Q: What does DFT (PBEsol) give for Ge on the Ga site in GaAl5 (P-3m1, No. 164) (sublattice concentration 1/4)?
A: The density of states within about 0.4 eV of the Fermi energy is 0.414 states/eV per atom.

Task: estimate the HSE06 hybrid DFT result for Cr2NiB2 (Immm, No. 71).
Answer: computed electronic band gap 0.00 eV

Task: estimate the PBEsol+D3 result for KAuSeS (I4/m) (remark: doubtful: it includes the strain energy of another functional's geometry).
Answer: formation energy from the elements -0.56 eV per atom

Task: estimate the HSE06 hybrid DFT result for a neutral S-on-Te antisite in Ge2TeS2 (Cc, No. 9) (30-atom host supercell).
Answer: computed maximum bandgap in the neighbourhood of the Fermi energy 2.284 eV and computed HOMO-LUMO gap 2.284 eV

Task: estimate the PET-OMat-S (machine-learned potential) result for a neutral Sn-on-Pt antisite (next to 4 Pd and 8 Pt) in Pt6PdSn (P4/mmm, No. 123) (32-atom simulation cell, with respect to the elemental phases).
Answer: ΔEf -1.16 eV

Task: estimate the rVV10 result for the AuAl(1 0 0) surface (Pnma, No. 62) (film thickness 12.4 Å) (remark: doubtful).
Answer: density of states within about 0.2 eV of the Fermi energy 0.384 states/eV per atom

Task: estimate the HSE06 hybrid DFT result for Al substituting for Zn (site 4 of 5) in ZnO (P3m1) (1 in 15) (remark: doubtful: it includes the strain energy of another functional's geometry).
Answer: substitution energy -2.44 eV

Q: What does PET-MAD-S 1.6 (machine-learned potential) give for MgYPd (Pnma)?
A: The atomic volume is 21.8 Å³ per atom.

Task: estimate the MS-B86bl result for InBSb2 (P3m1).
Answer: atomic volume 26.0 Å³ per atom

Task: estimate the r2SCAN meta-GGA result for the (010) surface of TaNiGe (Pnma) (7.5 Å film).
Answer: mean nearest-neighbour (NN) spacing 2.407 Å, geometric slab thickness excluding atomic radii 6.125 Å and shortest interatomic distance 2.270 Å

Q: What does MACE-MPA-0 (machine-learned potential) give for PdAu3Sn6 (P21/c)?
A: The formation energy from the elements is -0.21 eV per atom.

Q: What does HSE06 hybrid DFT give for the Ag7In6(10-11) surface (R-3m, No. 166) (film thickness 4.8 Å)?
A: The computed electronic band gap is 0.00 eV.

Task: estimate the r2SCAN+SOC result for the PdAu2(10-11) surface (R-3m, No. 166) (film thickness 3.7 Å).
Answer: density of states within about 0.2 eV of the Fermi energy 0.641 states/eV per atom

Task: estimate the HSE06 hybrid DFT result for the (11-20) surface of Hf4GeC2P (P-6m2) (8.3 Å film).
Answer: density of states within about 0.2 eV of the Fermi energy 0.248 states/eV per atom

Q: What does DFT (PBEsol) give for TiAu12Ag3 (P4/mmm, No. 123)?
A: The density of states within about 0.4 eV of the Fermi energy is 0.510 states/eV per atom, the spin polarization near EF is 12.29 % and the largest single-site spin moment (m_max) is 0.560 μ_B.

Q: What does BEEF-vdW give for Ta3MoZn8 (P3m1, No. 156)?
A: The density of states within about 0.4 eV of the Fermi energy is 0.392 states/eV per atom.

Q: What does r2SCAN+D3(BJ) give for a sheet of BiSb3Se4Te2 (Cm) (1 layer)?
A: The cleaving energy is 0.31 J/m2.

Q: What does r2SCAN+D4 give for P on the S site (site 2 of 3) in Cd3Zn2S5 (C2, No. 5) (x_P = 10%) (remark: doubtful)?
A: The net μ_spin per cell is 0.269 μ_B and the largest single-site spin moment (m_max) is 0.075 μ_B.

Task: estimate the HSE06 hybrid DFT result for the (110) surface of CoNi4 (I4/m) (11.6 Å film).
Answer: work function 4.03 eV

Task: estimate the SOGGA11 result for vanadium on the W site (next to 3 S and 3 Te) in Ta2W2S7Te (P3m1, No. 156) (sublattice concentration 1/8) (remark: doubtful: it includes the strain energy of another functional's geometry).
Answer: substitution energy -0.49 eV

Task: estimate the mBJ result for N on the O site (5-fold site) in La2FeAlO6 (C2/m, No. 12) (x_N = 16.7%).
Answer: net μ_spin per cell 4 μ_B and largest single-site spin moment (m_max) 3.098 μ_B

Task: estimate the HISS result for Pd on the Ni site (next to 4 Co and 4 Ni) in Y2Co5Ni5 (Pmmm, No. 47) (sublattice concentration 1/10) (remark: doubtful: the cells may be in different spin or electronic states, so their differences needn't come from the stated change).
Answer: density of states within about 0.4 eV of the Fermi energy 0.269 states/eV per atom, spin polarization near EF -2.74 %, net μ_spin per cell 23.17 μ_B and largest single-site spin moment (m_max) 2.149 μ_B

Q: What does HSE06 hybrid DFT give for a neutral Mg vacancy defect (next to 1 Ca, 10 Mg and 1 Zr) in CaMg14Zr (P-6m2, No. 187) (32-atom simulation cell, with respect to the elemental phases) (remark: doubtful: it includes the strain energy of another functional's geometry)?
A: The ΔEf is 0.59 eV.

Q: What does LAK give for In2ScAg2Pd (I4/mmm, No. 139) (remark: doubtful: it includes the strain energy of another functional's geometry)?
A: The formation energy from the elements is -0.24 eV per atom.